Calculated properties

| Compound | Space group | Method | Result |
|---|---|---|---|
| Rh2GaAl | P4/mmm | r2SCAN meta-GGA | calculated band gap 0.00 eV |
| VW11O33 | P1 | r²SCAN+U | shear modulus 69 GPa; Young's modulus 179 GPa |